{"formula": "the reaction HCHO* → HCO* + H* on Rh(111) precovered with 1.3 hfac per nm²", "case": "1.57 nm² cell, hfac: hexafluoroacetylacetonate", "xc": "harmonic transition-state theory on optB88-vdW//rev-vdW-DF2", "remark": "the same calculation in rev-vdW-DF2 missed its lab check on clean surfaces' barriers; any barrier to entering the layer is left out", "log₁₀ of the reaction probability per gas-surface collision at 300 °C, without blocking by the layer": 0.0}
{"formula": "the reaction CH3OH* → CH2OH* + H* on Mo(321) precovered with 3.0 (CH3)3CN per nm²", "case": "1.67 nm² cell", "xc": "harmonic transition-state theory on rev-vdW-DF2", "remark": "this method missed its lab check on clean surfaces' barriers; the layer has a lower arrangement that the search missed; the layer rearranges into a higher form than its reference, and a lower one may exist; the search may have missed a lower arrangement of the layer; any barrier to entering the layer is left out", "log₁₀ of the reaction probability per gas-surface collision at 300 °C, without blocking by the layer": -3.2}
{"formula": "*CH3CH2OH → *CH3CHOH + *H on PF3*-precovered Ir(111), 2.9 PF3* nm⁻²", "case": "in-plane cell area 1.03 nm²", "xc": "harmonic transition-state theory on optB88-vdW//rev-vdW-DF2", "remark": "the same calculation in rev-vdW-DF2 missed its lab check on clean surfaces' barriers; any barrier to entering the layer is left out", "log₁₀ of the reaction probability per gas-surface collision at 300 °C, without blocking by the layer": -1.4}
{"formula": "loss of CH3 from surface-bound AlMe2Cp, with both fragments left adsorbed, on Al/Ru-terminated RuAl(110)", "xc": "harmonic transition-state theory on rev-vdW-DF2", "remark": "this method missed its lab check on barriers; no saddle was found on the path", "reactive sticking coefficient at 300 °C (log10)": 0.0}
{"formula": "the reaction Si2Cl6* → SiCl2SiCl3* + Cl* on Si-terminated tetragonal MoSi2(112) precovered with 6.5 Cl per nm²", "case": "1.24 nm² cell", "xc": "harmonic transition-state theory on r2SCAN+rVV10//rev-vdW-DF2", "remark": "the same calculation in rev-vdW-DF2 missed its lab check on clean surfaces' barriers; the saddle has no imaginary mode on a rigid slab; the surface itself rearranges; the layer rearranges into a higher form than its reference, and a lower one may exist; may include a further rebuilding of the surface; the barrier may be too low, as DFT didn't follow the whole path; may be too fast, as any rise to the separated fragments isn't counted", "log₁₀ of the reaction probability per gas-surface collision at 300 °C, without blocking by the layer": -14.9}
{"formula": "Si2H6* → SiH3SiH2* + H* on the Si-terminated NbSi2(10-12) surface with 7.8 CH3O/nm² preadsorbed", "case": "in-plane cell area 1.53 nm²", "xc": "harmonic transition-state theory on rev-vdW-DF2", "remark": "this method missed its lab check on clean surfaces' barriers; the surface itself rearranges; the barrier may be far too high, as the top wasn't joined to the reactant; no saddle, as the path falls straight to the products", "log₁₀ of the reaction probability per gas-surface collision at 300 °C, without blocking by the layer": -12.8}
{"formula": "surface reaction Al(Me-amd)(CH3)2* ⟶ Al(CH3)2* + Me-amd* on a Cu(111) slab", "case": "Me-amd: N,N'-dimethylacetamidinate", "xc": "harmonic transition-state theory on rev-vdW-DF2", "remark": "this method missed its lab check on barriers", "reactive sticking coefficient at 300 °C (log10)": -2.6}
{"formula": "I elimination from adsorbed TaI5 to adsorbed TaI4 on Al-terminated Al3Ta(110) already carrying 5.7 I/nm²", "case": "in-plane cell area 1.4 nm²", "xc": "harmonic transition-state theory on r2SCAN+rVV10//rev-vdW-DF2", "remark": "the same calculation in rev-vdW-DF2 missed its lab check on clean surfaces' barriers; the layer rearranges into a higher form than its reference, and a lower one may exist; any barrier to entering the layer is left out; no saddle was found on the path; may be too fast, as any rise to the separated fragments isn't counted", "log₁₀ of the reaction probability per gas-surface collision at 300 °C, without blocking by the layer": -3.4}
{"formula": "reaction Ru(cod)(CO)3* → Ru(CO)3* + cod* on Ru(0001) precovered with 7.5 O per nm²", "case": "1.59 nm² cell, cod: 1,5-cyclooctadiene", "xc": "harmonic transition-state theory on RPBE//rev-vdW-DF2", "remark": "the barrier may be far too high, as the path may not begin at the reactant's lowest pose; only an estimate, as no saddle converged; may be too fast, as any rise to the separated fragments isn't counted", "log₁₀ of the reaction probability per gas-surface collision at 300 °C, without blocking by the layer": -11.3}
{"formula": "the reaction SiH2I2* → SiH2I* + I* on Si-terminated tetragonal WSi2(112) precovered with 8.0 Cl per nm²", "case": "1.24 nm² cell", "xc": "harmonic transition-state theory on rev-vdW-DF2", "remark": "this method missed its lab check on clean surfaces' barriers; the layer has a lower arrangement that the search missed; the surface itself rearranges; counts from the reactant's rearranged layer; the top may be too high, as its layer is in a higher form than the reactant's; may include a further rebuilding of the surface; no saddle, and the path may rise further", "log₁₀ of the reaction probability per gas-surface collision at 300 °C, without blocking by the layer": -23.2}
{"formula": "Si2Cl6* → 2SiCl3* step on Si-terminated NiSi2(111) + 15.6 Si/nm²", "case": "in-plane cell area 1.15 nm²", "xc": "harmonic transition-state theory on RPBE//rev-vdW-DF2", "remark": "a lower path, on which other bonds change too, may exist; only an estimate, as no saddle converged; may be too fast, as any rise to the separated fragments isn't counted; further bonds break past the saddle", "reactive sticking coefficient at 300 °C (log10)": -32.0}
{"formula": "surface reaction AlH(CH3)2(ads) → Al(CH3)2(ads) + H(ads) on Al/Sc-terminated Al3Sc(111) with 10.3 Sc adatoms per nm²", "case": "in-plane cell area 1.16 nm²", "xc": "harmonic transition-state theory on RPBE//rev-vdW-DF2", "reactive sticking coefficient at 300 °C (log10)": 0.0}
{"formula": "the reaction Cu(hfac)(cod)* → Cu(hfac)* + cod* on Al-terminated θ-CuAl2(001) precovered with 13.7 H per nm²", "case": "1.83 nm² cell, cod: 1,5-cyclooctadiene, hfac: hexafluoroacetylacetonate", "xc": "harmonic transition-state theory on r2SCAN+rVV10//rev-vdW-DF2", "remark": "the same calculation in rev-vdW-DF2 missed its lab check on clean surfaces' barriers; the barrier may be too high, as the path starts above the reactants' lowest state; the surface itself rearranges; the layer rearranges into a higher form than its reference, and a lower one may exist; may include a further rebuilding of the surface; the path may rise further; any barrier to entering the layer is left out; only an estimate, as no saddle converged; may be too fast, as any rise to the separated fragments isn't counted; further bonds break past the saddle", "log₁₀ of the reaction probability per gas-surface collision at 300 °C, without blocking by the layer": 0.0}
{"formula": "SiH3Cl* → SiH3* + Cl* on Ni/Si-terminated NiSi(111) with 8.6 preadsorbed CO per nm²", "case": "in-plane cell area 1.16 nm²", "xc": "harmonic transition-state theory on r2SCAN+rVV10//rev-vdW-DF2", "remark": "the same calculation in rev-vdW-DF2 missed its lab check on clean surfaces' barriers; the barrier may be too high, as the path starts above the reactants' lowest state; the surface itself rearranges; the layer rearranges into a higher form than its reference, and a lower one may exist", "log₁₀ of the reaction probability per gas-surface collision at 300 °C, without blocking by the layer": -20.6}
{"formula": "surface reaction Rh(CH2CHCH2)(CO)2* → Rh(CH2CCH2)(CO)2* + H* over MnP-structured RhSi(011), Si-terminated, axes b < a < c, with a preadsorbed Rh density of 20.2 per nm²", "case": "in-plane cell area 1.58 nm²", "xc": "harmonic transition-state theory on r2SCAN+rVV10//rev-vdW-DF2", "remark": "the same calculation in rev-vdW-DF2 missed its lab check on clean surfaces' barriers; the surface itself rearranges; may be too fast, as any rise to the separated fragments isn't counted", "reactive sticking coefficient at 300 °C (log10)": 0.0}
{"formula": "SiH2Cl2* → SiH2Cl* + Cl* on the Si-terminated TaSi2(10-12) surface with 7.9 CH3/nm² preadsorbed", "case": "in-plane cell area 1.53 nm²", "xc": "harmonic transition-state theory on optB88-vdW//rev-vdW-DF2", "remark": "the same calculation in rev-vdW-DF2 missed its lab check on clean surfaces' barriers; the layer has a lower arrangement that the search missed; the surface itself rearranges; the layer rearranges into a higher form than its reference, and a lower one may exist; the barrier may be far too high, as the top wasn't joined to the reactant; no saddle, as the path falls straight to the products; further bonds break past the saddle", "log₁₀ of the reaction probability per gas-surface collision at 300 °C, without blocking by the layer": -23.0}
{"formula": "reaction SiH3N(CH3)2* → N(CH3)2* + SiH3* on Si-terminated CoSi2(111) precovered with 3.4 acac per nm²", "case": "1.49 nm² cell, acac: acetylacetonate", "xc": "harmonic transition-state theory on optB88-vdW//rev-vdW-DF2", "remark": "the same calculation in rev-vdW-DF2 missed its lab check on clean surfaces' barriers; the layer has a lower arrangement that the search missed; the surface itself rearranges; counts from the reactant's rearranged layer; the top may be too high, as its layer is in a higher form than the reactant's; may be too fast, as any rise to the separated fragments isn't counted", "log₁₀ of the reaction probability per gas-surface collision at 300 °C, without blocking by the layer": -18.6}
{"formula": "reaction SiH3N(CH3)2* → N(CH3)2* + SiH3* on Si-terminated C54-TiSi2(111) precovered with 3.9 (Cp) per nm²", "case": "in-plane cell area 1.82 nm²", "xc": "harmonic transition-state theory on r2SCAN+rVV10//rev-vdW-DF2", "remark": "the same calculation in rev-vdW-DF2 missed its lab check on clean surfaces' barriers; the layer has a lower arrangement that the search missed; the surface itself rearranges; the layer rearranges into a higher form than its reference, and a lower one may exist; getting through the layer probably has a higher barrier; may be too fast, as any rise to the separated fragments isn't counted", "log₁₀ of the reaction probability per gas-surface collision at 300 °C, without blocking by the layer": -12.5}
{"formula": "the reaction Ti(N(CH3)2)2Cl2* → Ti(CH3NCH2)(N(CH3)2)Cl2* + H* on Al-terminated Al3Ti(110) precovered with 2.9 N(CH3)2 per nm²", "case": "1.4 nm² cell", "xc": "harmonic transition-state theory on RPBE//rev-vdW-DF2", "remark": "the program warned about an electronic state; the layer rearranges into a higher form than its reference, and a lower one may exist; may be too fast, as any rise to the separated fragments isn't counted", "log₁₀ of the reaction probability per gas-surface collision at 300 °C, without blocking by the layer": -39.9}
{"formula": "elementary step SiH4* → SiH3* + H* on the Co/Si-terminated CoSi(100) surface precovered by 2.6 acac nm⁻²", "case": "1.56 nm² cell, acac: acetylacetonate", "xc": "harmonic transition-state theory on r2SCAN+rVV10//rev-vdW-DF2", "remark": "the same calculation in rev-vdW-DF2 missed its lab check on clean surfaces' barriers; the barrier may be too high, as the path starts above the reactants' lowest state; any barrier to entering the layer is left out; the slab's lower magnetic state isn't used", "log₁₀ of the reaction probability per gas-surface collision at 300 °C, without blocking by the layer": 0.0}
{"formula": "the reaction SiH3Cl* → SiH2Cl* + H* on Si-terminated PtSi(011) (axes b < a < c) precovered with 17.7 Pt per nm²", "case": "1.58 nm² cell", "xc": "harmonic transition-state theory on r2SCAN+rVV10//rev-vdW-DF2", "remark": "the same calculation in rev-vdW-DF2 missed its lab check on clean surfaces' barriers; the path may rise further; only an estimate, as no saddle converged; further bonds break past the saddle", "reactive sticking coefficient at 300 °C (log10)": 0.0}
{"formula": "reaction HI* → H* + I* on Ni-terminated δ-Ni2Si(100) (axes b < a < c) precovered with 6.7 I per nm²", "case": "in-plane cell area 1.05 nm²", "xc": "harmonic transition-state theory on r2SCAN+rVV10//rev-vdW-DF2", "remark": "the same calculation in rev-vdW-DF2 missed its lab check on clean surfaces' barriers; the barrier may be too high, as the path starts above the reactants' lowest state; any barrier to entering the layer is left out; the saddle is mainly another motion than the bond's breaking", "log₁₀ of the reaction probability per gas-surface collision at 300 °C, without blocking by the layer": -0.2}
{"formula": "Al(CH3)2Cl* → Al(CH3)2* + Cl* on Al/Co-terminated CoAl(110) with 6.6 preadsorbed CH3 per nm²", "case": "in-plane cell area 0.91 nm²", "xc": "harmonic transition-state theory on r2SCAN+rVV10//rev-vdW-DF2", "remark": "the same calculation in rev-vdW-DF2 missed its lab check on clean surfaces' barriers; the barrier may be too high, as the path starts above the reactants' lowest state; the saddle has no imaginary mode on a rigid slab; the layer rearranges into a higher form than its reference, and a lower one may exist; any barrier to entering the layer is left out; the slab's lower magnetic state isn't used", "log₁₀ of the reaction probability per gas-surface collision at 300 °C, without blocking by the layer": -7.4}
{"formula": "the reaction Al(CH3)2F* → Al(CH3)F* + CH3* on Pt(111)", "xc": "harmonic transition-state theory on rev-vdW-DF2", "remark": "this method missed its lab check on barriers; further bonds break past the saddle", "reactive sticking coefficient at 300 °C (log10)": 0.0}
{"formula": "Si3H8(ads) → SiH3SiH2SiH2(ads) + H(ads) on Si-terminated IrSi(011), axes b < a < c, at an F precoverage of 5.1 nm⁻²", "case": "in-plane cell area 1.57 nm²", "xc": "harmonic transition-state theory on rev-vdW-DF2", "remark": "this method missed its lab check on clean surfaces' barriers; any barrier to entering the layer is left out", "log₁₀ of the reaction probability per gas-surface collision at 300 °C, without blocking by the layer": 0.0}
{"formula": "dissociation of adsorbed Al(C2H5)3 into adsorbed Al(C2H5)2 and C2H5 on the Al/Rh-terminated RhAl(110) surface bearing 3.0 CH2CHCH2 per nm²", "case": "in-plane cell area 1.01 nm²", "xc": "harmonic transition-state theory on RPBE//rev-vdW-DF2", "remark": "the barrier may be too high, as the path starts above the reactants' lowest state; no saddle was found on the path; may be too fast, as any rise to the separated fragments isn't counted", "log₁₀ of the reaction probability per gas-surface collision at 300 °C, without blocking by the layer": -22.2}
{"formula": "reaction Ru(CO)4* → Ru(CO)3* + CO* on Ru/Si-terminated CsCl-type RuSi(110) precovered with 5.1 Cl per nm²", "case": "in-plane cell area 0.97 nm²", "xc": "harmonic transition-state theory on rev-vdW-DF2", "remark": "this method missed its lab check on clean surfaces' barriers; the barrier may be too high, as the path starts above the reactants' lowest state; the saddle has no imaginary mode on a rigid slab; the layer rearranges into a higher form than its reference, and a lower one may exist; may be too fast, as any rise to the separated fragments isn't counted", "log₁₀ of the reaction probability per gas-surface collision at 300 °C, without blocking by the layer": 0.0}